{"compound": "B2 NiAl", "system": "Cr substitutional on Al (CrAl)", "method": "PBEsol", "remark": "not checked against measurements", "defect relaxation volume [Å³]": 0.1, "m_loc (solute) [μB]": 2.4, "change in total magnetic moment due to the defect [μB]": 3.0, "dE_f/dε for biaxial strain in the (001) plane, tension positive [meV/%]": -1, "∂E_form/∂ε for [100] uniaxial loading with free lateral relaxation, tensile strain positive [meV/%]": 0}
{"compound": "C", "space_group": "Fd-3m", "system": "Ge on C's site at the intrinsic stacking fault on (111), charge 0", "method": "r²SCAN (VASP)", "relaxation volume at a bulk-like site far from the fault plane [Å³]": 11.0}
{"compound": "AlN", "system": "vacancy–Zr complex (VN–ZrAl), ground-state configuration in each charge state", "method": "HSE06", "remark": "not checked against measurements", "Ω_rel at q = 0 [Å³]": 6.2, "strain derivative of the formation energy in charge state 0 under tensile biaxial strain in the (001) plane [meV/%]": -168, "strain derivative of the defect formation energy for uniaxial stress along [100] (tensile strain positive), charge state 0, minimum over defect orientations [meV/%]": -96, "strain sensitivity of the defect formation energy under [100] uniaxial tensile stress, signed maximum over orientations (q = 0) [meV/%]": -41}
{"compound": "monoclinic Ga2O3", "system": "Cr substitutional on Ga (CrGa), ground-state configuration in each charge state", "method": "HSE06", "remark": "not checked against measurements", "Ω_rel for q = +1 with E_F at the valence-band maximum [Å³]": -2.4, "charge-state +1 relaxation volume, Fermi level pinned to the conduction band edge [Å³]": 5.0}
{"compound": "zircon-type ZrSiO4", "system": "O monovacancy (VO), ground-state configuration in each charge state", "method": "HSE06", "remark": "not checked against measurements", "Ω_rel for q = -1 with E_F at the valence-band maximum [Å³]": 0.3, "charge-state -1 relaxation volume, Fermi level pinned to the conduction band edge [Å³]": -4.1}
{"compound": "Al3Zr", "space_group": "Pm-3m", "system": "interstitial O", "method": "r2SCAN", "relaxation volume V_rel calculated with a supercell of 216 lattice sites [Å³]": 11.4, "shortest defect–Al distance [Å]": 1.82, "Bader net charge of the oxygen atom forming the defect [e]": -1.87}
{"compound": "InGaZnO4", "space_group": "P2/m", "system": "Zn on In's site, with its cations ordered, in its lowest form at each charge", "method": "HSE06", "remark": "not checked against measurements", "Ω_rel at q = 0 [Å³]": -4.6}
{"compound": "GaAs", "system": "O–O complex (OAs–OAs), ground-state configuration in each charge state", "method": "r2SCAN", "Ω_rel for q = +2 with E_F at the valence-band maximum [Å³]": -23.3, "charge-state +2 relaxation volume, Fermi level pinned to the conduction band edge [Å³]": 12.1, "lower bound over defect orientations of the formation energy change per unit tensile biaxial strain in the (001) plane, charge +2, Fermi level at VBM [meV/%]": 105, "(dE_f/dε_∥)_max over orientations, (001) biaxial strain, tension positive, q = +2, E_F = E_VBM [meV/%]": 128, "strain derivative of the defect formation energy for uniaxial stress along [110] (tensile strain positive), charge state +2, E_F at the VBM, minimum over defect orientations [meV/%]": -29, "formation energy change per unit tensile strain under [110] uniaxial stress, highest value over orientations, q = +2, E_F at the valence band maximum [meV/%]": 133}
{"compound": "α-quartz SiO2", "space_group": "P3_221, No. 154", "system": "O–H complex (O_i–H_i), ground-state configuration in each charge state", "method": "HSE06", "remark": "not checked against measurements", "Ω_rel at q = 0 [Å³]": 21.5}
{"compound": "3C-SiC", "space_group": "F-43m", "system": "interstitial N, in the lowest form on its migration path", "method": "HSE06", "remark": "a rival form or path lies close; not checked against measurements", "Ω_rel at q = 0 [Å³]": 11.4}
{"compound": "MgO", "space_group": "Fm-3m", "system": "Sc on Mg's site, in its lowest form at each charge", "method": "r2SCAN", "remark": "not checked against measurements", "Ω_rel for q = +1 with E_F at the valence-band maximum [Å³]": 4.7, "charge-state +1 relaxation volume, Fermi level pinned to the conduction band edge [Å³]": 14.5, "dE_f/dε_∥ ((001) biaxial strain, tension positive, charge state +1, E_F = E_VBM) [meV/%]": -67, "dE_f/dε (uniaxial stress ∥ [110], tensile ε > 0, q = +1, E_F = E_VBM) [meV/%]": -32}
{"compound": "GaP", "system": "interstitial C atom (C_i), in the most stable geometry along its diffusion pathway", "method": "r2SCAN", "remark": "not checked against measurements", "Ω_rel at q = 0 [Å³]": 9.7}
{"compound": "bixbyite In2O3", "space_group": "Ia-3", "system": "Fe on In's site, in its lowest form at each charge", "method": "HSE06", "remark": "not checked against measurements", "Ω_rel at q = 0 [Å³]": -6.8}
{"compound": "TiSi2", "space_group": "Fddd", "system": "interstitial H, another low site, H next to 2 Si and 2 Ti, 1.50 Å from the nearest ideal Si site", "method": "r2SCAN", "remark": "rough, from a coarse k-mesh", "defect relaxation volume [Å³]": 2.3}
{"compound": "baddeleyite-type HfO2", "system": "interstitial Sn atom (Sn_i), in the most stable geometry along its diffusion pathway", "method": "PBEsol", "remark": "a rival form or path lies close; not checked against measurements", "Ω_rel for q = +4 with E_F at the valence-band maximum [Å³]": 13.5, "charge-state +4 relaxation volume, Fermi level pinned to the conduction band edge [Å³]": 19.5}
{"compound": "Ir", "space_group": "Fm-3m, No. 225", "system": "substitutional Te (TeIr)", "method": "r2SCAN", "relaxation volume V_rel calculated with a supercell of 216 lattice sites [Å³]": 6.2, "shortest defect–Ir distance [Å]": 2.77, "Bader net charge of the tellurium atom forming the defect [e]": 0.73}
{"compound": "monoclinic ZrO2", "system": "Pb substitutional on Zr (PbZr), ground-state configuration in each charge state", "method": "r2SCAN", "remark": "not checked against measurements", "Ω_rel for q = -2 with E_F at the valence-band maximum [Å³]": 16.5, "charge-state -2 relaxation volume, Fermi level pinned to the conduction band edge [Å³]": 16.2, "dE_f/dε_∥ ((001) biaxial strain, tension positive, charge state -2, E_F = E_VBM) [meV/%]": -320, "dE_f/dε (uniaxial stress ∥ [100], tensile ε > 0, q = -2, E_F = E_VBM) [meV/%]": -152}
{"compound": "β-Si3N4", "system": "Ti substitutional on Si (TiSi), ground-state configuration in each charge state", "method": "r2SCAN", "remark": "not checked against measurements", "Ω_rel at q = 0 [Å³]": 7.2, "strain derivative of the formation energy in charge state 0 under tensile biaxial strain in the (001) plane [meV/%]": -141, "strain derivative of the defect formation energy for uniaxial stress along [100] (tensile strain positive), charge state 0, minimum over defect orientations [meV/%]": -70, "strain sensitivity of the defect formation energy under [100] uniaxial tensile stress, signed maximum over orientations (q = 0) [meV/%]": -22}
{"compound": "RuSi", "space_group": "Pm-3m, No. 221", "system": "off-center Cl on the Ru site", "method": "r2SCAN", "relaxation volume V_rel calculated with a supercell of 216 lattice sites [Å³]": 8.8, "shortest defect–Ru distance [Å]": 2.32, "off-center displacement of the Cl defect atom [Å]": 0.78, "Bader net charge of the chlorine atom forming the defect [e]": -1.02}
{"compound": "Os2Al3", "space_group": "I4/mmm", "system": "interstitial N", "method": "r2SCAN", "relaxation volume V_rel calculated with a supercell of 245 lattice sites [Å³]": 6.4, "shortest defect–Al distance [Å]": 1.87, "Bader net charge of the nitrogen atom forming the defect [e]": -1.79}
{"compound": "Si", "system": "substitutional B (BSi), ground-state configuration in each charge state", "method": "DD-r²SCAN", "Ω_rel for q = -1 with E_F at the valence-band maximum [Å³]": -18.0, "charge-state -1 relaxation volume, Fermi level pinned to the conduction band edge [Å³]": -15.3, "dE_f/dε_∥ ((001) biaxial strain, tension positive, charge state -1, E_F = E_VBM) [meV/%]": 141, "dE_f/dε (uniaxial stress ∥ [110], tensile ε > 0, q = -1, E_F = E_VBM) [meV/%]": 66}
{"compound": "MoSi2", "space_group": "I4/mmm", "system": "In on Si's site", "method": "r2SCAN", "relaxation volume V_rel calculated with a supercell of 225 lattice sites [Å³]": 9.6, "shortest defect–Si distance [Å]": 2.65, "Bader net charge of the indium atom forming the defect [e]": 0.29}
{"compound": "zinc-blende SiGe", "space_group": "F-43m", "system": "C on Si's site, an ordered alloy, in its lowest form at each charge", "method": "HSE06", "remark": "the same atoms are lower as another defect; not checked against measurements", "Ω_rel at q = 0 [Å³]": -23.1, "strain derivative of the formation energy in charge state 0 under tensile biaxial strain in the (001) plane [meV/%]": 158, "∂E_form/∂ε for [110] uniaxial loading with free lateral relaxation, tensile strain positive, charge 0 [meV/%]": 76}
{"compound": "BN", "space_group": "F-43m", "system": "C on B's site next to a vacancy of N, in its lowest form at each charge", "method": "HSE06", "remark": "not checked against measurements", "Ω_rel for q = +1 with E_F at the valence-band maximum [Å³]": -1.7, "charge-state +1 relaxation volume, Fermi level pinned to the conduction band edge [Å³]": -1.1, "dE_f/dε_∥ ((001) biaxial strain, tension positive, charge state +1, E_F = E_VBM) [meV/%]": 65, "strain derivative of the defect formation energy for uniaxial stress along [110] (tensile strain positive), charge state +1, E_F at the VBM, minimum over defect orientations [meV/%]": -27, "formation energy change per unit tensile strain under [110] uniaxial stress, highest value over orientations, q = +1, E_F at the valence band maximum [meV/%]": 92}